α-cristobalite SiO2(101) with 4.9 F per nm², etch step (*O)3SiF + H(g) → (*O)2SiHF + *O• (H• breaking the Si-O back bond, from the Si side), 1.63 nm² cell; rev-vdW-DF2//r²SCAN+rVV10 (remark: r2SCAN+rVV10 missed its lab check on barriers; a lower path may exist; semilocal DFT tends to lower or remove radicals' barriers; the saddle may be that of another motion); ΔE‡ relative to the adsorbed reactants: 1.68 eV; TS energy relative to isolated reactants: 1.63 eV; activation energy of the reverse reaction: 0.06 eV; overall barrier height (largest energy of any state relative to any preceding state): 1.68 eV